barium magnesium selenide BaMgSe2 (space group R3m) | DFT (PBEsol) | Debye characteristic temperature from elastic data: 246.5 K
sodium magnesium bismuth oxide Na3Mg2BiO6 (space group C2/m) | DFT (PBEsol) | Debye characteristic temperature from elastic data: 515.1 K
rubidium silver telluride RbAgTe (space group P-6m2) | DFT (PBEsol) | Debye characteristic temperature from elastic data: 171.8 K
Sc2AgGa3 intermetallic (space group Pmm2) | DFT (PBEsol) | Debye characteristic temperature from elastic data: 380.3 K
ordered Cs1.5K0.5Te (space group P-4m2) | DFT (PBEsol) | Debye characteristic temperature from elastic data: 98.06 K
nickel copper arsenide NiCuAs2 (space group P-3m1) | DFT (PBEsol) | Debye characteristic temperature from elastic data: 311.5 K
lithium titanium tin oxide Li4TiSnO6 (space group C2/m) | SevenNet-0 (machine-learned potential) | Debye characteristic temperature from elastic data: 484.9 K
cobalt nickel zinc germanide CoNiZnGe (space group I-4m2) | DFT (PBEsol) | Debye characteristic temperature from elastic data: 368.9 K